Simulation summary

Al(MeCp)I adsorbed on Al/Sc-terminated Al3Sc(111) / r2SCAN+rVV10//rev-vdW-DF2 (remark: the same calculation in rev-vdW-DF2 missed its lab check; an adsorbate has partly split) / formation energy w.r.t. Al(s) + CH4(g) + HI(g) + H2(g): 4.41 eV
Mo(NH2)(PF3)* on the Mo/N-terminated β-Mo2N(001) surface / rev-vdW-DF2 (remark: this method missed its lab check; some starts fell apart, so it may be short-lived) / E_form (ref. Mo(s), HF(g), PH3(g), NH3(g), H2(g)): -2.64 eV
PO on the Ni/Si-terminated (111) surface of NiSi / r2SCAN+rVV10//rev-vdW-DF2 (remark: the same calculation in rev-vdW-DF2 missed its lab check) / energy of formation from H2O(g), PH3(g) and H2(g): -1.87 eV
N_O defect in a-In-Ga-Zn-O with a cation ratio of In:Ga:Zn = 1:1:2, at an O site originally bonded to Ga at 1.84 Å, Ga at 1.88 Å, Zn at 1.97 Å, Fermi level at the conduction band minimum, against ½N2 and ½O2 / HSE06 (remark: a learned potential made the glass; not checked against measurements, and a related check on crystals missed; a single hole may be bound too weakly; one site in one model) / formation energy of the defect in the 0 charge state: 4.31 eV
cyclo[C(CCH)CCHCHCH] adsorbed on Rh(211) / RPBE//rev-vdW-DF2 (remark: the same calculation in rev-vdW-DF2 missed its lab check) / formation energy ΔEf with respect to gaseous CH4 and H2: 9.31 eV
RuCl2(CO)2 adsorbed on the Ru(0001) surface precovered with 5.9 × 10^14 Cl atoms/cm², 1.02 nm² cell / r2SCAN+rVV10//rev-vdW-DF2 (remark: the same calculation in rev-vdW-DF2 missed its lab check on clean surfaces) / E_form (ref. Ru(s), CH4(g), H2O(g), HCl(g), H2(g)): 2.45 eV / E_ads − E_ads(clean surface), positive if weaker: 2.64 eV
F_O defect in a-In-Ga-Zn-O with a cation ratio of In:Ga:Zn = 1:4:1, at an O site originally bonded to Ga at 1.82 Å, Zn at 1.96 Å, In at 2.08 Å, Fermi level at the conduction band minimum, against ½F2 and ½O2 / HISS (remark: a learned potential made the glass; not checked against measurements; one site in one model) / formation energy of the defect in the +1 charge state: 0.07 eV / formation energy of the defect in the -1 charge state: 0.36 eV
chlorine-on-oxygen substitutional defect in InGaZnO4 (amorphous, 270 K/ps cooling), at an O site originally bonded to Ga at 1.90 Å, Ga at 2.04 Å, In at 2.12 Å, In at 2.30 Å, Fermi level at the conduction band minimum, against ½Cl2 and ½O2 / HSE06 (relaxed in HSE06) (remark: a learned potential made the glass; not checked against measurements; one site in one model; includes a lasting rearrangement of the glass) / formation energy of the defect in the +1 charge state: 2.29 eV
SiH2Cl adsorbed on W(110) / RPBE//rev-vdW-DF2 (remark: the same calculation in rev-vdW-DF2 missed its lab check; some starts fell apart, so it may be short-lived) / energy of formation from SiH4(g), HCl(g) and H2(g): -2.52 eV
adsorbed SiF3 on Si-terminated NiSi2(111) / optB88-vdW//rev-vdW-DF2 (remark: the same calculation in rev-vdW-DF2 missed its lab check) / energy of formation from HF(g), SiH4(g) and H2(g): -4.62 eV
cyclo[CH(SiCl)CHCHCHCH] on the Ni termination of δ-Ni2Si(100) (cell axes b < a < c) / rev-vdW-DF2 (remark: this method missed its lab check; some starts fell apart, so it may be short-lived) / formation energy ΔEf with respect to gaseous HCl, SiH4, CH4 and H2: 2.55 eV
an O vacancy near the interface of amorphous ZrO2 on amorphous Al2O3, 4.2 Å into the amorphous ZrO2 from interface 1, at a site bonded to 3 Zr, Fermi level at the VBM of amorphous ZrO2, against O2 molecules / HISS (remark: one site in one model; not checked against measurements) / formation energy, charge state +1: 1.60 eV / formation energy, charge state 0: 6.56 eV / formation energy, charge state -1: 11.92 eV / formation energy, charge state -2: 17.46 eV
adsorbed CH3CH2CH2CH on Ni(111) / rev-vdW-DF2 (remark: this method missed its lab check) / formation energy ΔEf with respect to gaseous CH4 and H2: 2.43 eV
Rh(C2H5)Cl2 on the Al/Rh-terminated (110) surface of RhAl / RPBE//rev-vdW-DF2 (remark: the same calculation in rev-vdW-DF2 missed its lab check) / formation energy w.r.t. Rh(s) + CH4(g) + HCl(g) + H2(g): 1.00 eV
atomic N adsorbate/Ir(211) system / RPBE//rev-vdW-DF2 (remark: the same calculation in rev-vdW-DF2 missed its lab check) / formation energy ΔEf with respect to gaseous NH3 and H2: 0.47 eV
oxygen vacancy in amorphous In–Ga–Zn–O (In:Ga:Zn = 3:1:1), mean over 3 sites with 3 In + 1 Zn around the O site, Fermi level at the conduction band minimum, against ½O2 / HSE06 (remark: a learned potential made the glass; not checked against measurements) / formation energy of the defect in the +2 charge state: 3.07 eV